Computed values

Lu2AsPO8 in I-4m2 by PBEsol → static dielectric constant 10
Mg3ZnO4 in No. 221, P = 5 GPa by LDA → static dielectric constant 11
gallium phosphide in No. 166, -0.5% isotropic strain within the (11-20) plane by PBEsol (remark: doubtful) → static dielectric constant 14; vs observed: unstrained GaP (zincblende, F-43m): static permittivity 11.1 (300 K)
Mo2SSe3 in No. 156, (0001) biaxial strain, ε∥ = +1.5%, ε⊥ = 0 by PBE+D3(BJ) (remark: doubtful) → static dielectric constant 14
LuScO2Br2 in No. 99, (001) biaxial strain, ε∥ = -3.6%, ε⊥ = 0 by PBE+D3(BJ) → static dielectric constant 14
A-type lanthanum oxide by PBEsol → static dielectric constant 26; vs observed: static permittivity 30 (hexagonal)
calcium titanate in No. 148 by PBE → static dielectric constant 20; vs observed: CaTiO3 (Pnma): static permittivity 167.7 (ceramic, 298 K, at 1 MHz)
H4AsF in No. 186 by PBE → static dielectric constant 2
GaAlB2N4 in No. 38, uniaxially strained by +1% along [100] by PBEsol → static dielectric constant 11
B1 zinc oxide, -3% isotropic strain within the (110) plane by PBE → static dielectric constant 28; vs observed: unstrained ZnO (wurtzite, P63mc): static permittivity 8.5 (298 K)
AlInN2 in No. 166 by PBEsol → static dielectric constant 29
Al6P5N in P31m, -1.2% biaxial strain in the (0001) plane by PBEsol → static dielectric constant 11